[PET-MAD-S 1.6 (machine-learned potential)] NbMo₃C₂N₂ [Pm], (010) in-plane biaxial strain of -2.4%: elastic strain energy = 25.35 meV per atom, direction-averaged in-plane stress σip (positive for tension) = -16.42 GPa
[DFT-PBEsol] GeO2 [C2/c]: theoretical electronic band gap = 2.9 eV [experimental value: GeO2 (rutile, P42/mnm): band gap 4.68 eV]
[BLYP+SOC] Ge₅Sn₃ [P3m1], -3.6% uniaxial strain parallel to [0001]: axial stress under uniaxial loading (tensile positive) = -3.283 GPa
[DFT-r2SCAN] α-CsCl [Pm3̄m], (111) in-plane biaxial strain of -1.5%: elastic strain energy = 2.086 meV per atom, direction-averaged in-plane stress σip (positive for tension) = -0.541 GPa